Computed values

## ZrO2/SiO2 on Si(001), added O atom (bonded to 3 Zr at 2.03 to 2.30 Å; 3.2 Å into the amorphous ZrO2 from the SiO2/ZrO2 interface nearest the channel's lower face) at interstitial O (charge -2; 3.2 Å into the amorphous ZrO2 from the SiO2/ZrO2 interface nearest the channel's lower face) in a stack
HSE06 results
remark: one small model of the interface; includes a wider rearrangement of the stack
net charge on O from ground-state IAO population analysis: -0.83 e

## interface model of monoclinic HfO2(001) on a-SiO2, O atom (bonded to 1 H at 0.98 Å and 2 Hf at 2.04 to 2.17 Å; bonded to the added H; 0.7 Å into the monoclinic HfO2 from the interface) at interstitial H (charge +1; 0.2 Å into the monoclinic HfO2 from the interface) in a stack
HSE06 results
remark: one small model of the interface
net charge on O from ground-state IAO population analysis: -0.74 e

## amorphous Al2O3 on amorphous In3GaZn2O8, O atom (bonded to 1 H at 0.97 Å and 2 In at 2.10 to 2.15 Å; bonded to the added H; 1.1 Å into the amorphous In3GaZn2O8 from the interface) at an O vacancy with added 2 H (charge +4; 2.3 Å into the amorphous In3GaZn2O8 from the interface) in a stack
HSE06 results
remark: one small model of the interface; includes a wider rearrangement of the stack; an unsure alignment; the passivant doesn't stay bonded at the defect; the defect has rebonded away from its first site
net charge on O from ground-state IAO population analysis: -0.72 e